According to PBEsol, aluminium nitride has a Debye temperature from elastic constants of 914.5 K. In the lab, it shows a Debye temperature of 1150 K (wurtzite). At the r2SCAN level, InBPAs (R3m) shows a Debye temperature from elastic constants of 391.8 K. According to PBE, Tl3ClBr2 (P-6m2) has a Debye temperature from elastic constants of 95.31 K. At the PET-OMat-S (machine-learned potential) level, CdNiSeTe (Cm) shows a Debye temperature from elastic constants of 131.7 K. According to LDA, InGa₂As₂Sb (Imm2) (remark: doubtful) has a Debye temperature from elastic constants of 276.4 K. According to GFN1-xTB (tight binding), Ga₃AlAs₃Sb (Pmm2) has a Debye temperature from elastic constants of 245.9 K. According to MACE-MPA-0 (machine-learned potential), HfTaO₄ (Cmmm) has a Debye temperature from elastic constants of 376.7 K. At the PET-OMat-S (machine-learned potential) level, In₄AlN₄As (Imm2) shows a Debye temperature from elastic constants of 313.8 K. At the PBEsol level, GaIn₂AlO₆ (R3) shows a Debye temperature from elastic constants of 537.5 K. According to PBE, MgZnSe₂ (P3m1) has a Debye temperature from elastic constants of 249.9 K. At the PBE level, InGaP₂ (P3m1) shows a Debye temperature from elastic constants of 340.3 K. According to PBEsol, InAlO3 (R-3c) has a Debye temperature from elastic constants of 539.0 K. According to r2SCAN, TlRbH2 (P4/mmm) has a Debye temperature from elastic constants of 158.9 K. At the GFN1-xTB (tight binding) level, TiSi4C5 (R3m) shows a Debye temperature from elastic constants of 813.1 K. According to PBE, InGaAlN₃ (P3m1) has a Debye temperature from elastic constants of 635.9 K. According to PBEsol, La₂ScAlO₆ (P4/mmm) has a Debye temperature from elastic constants of 491.9 K.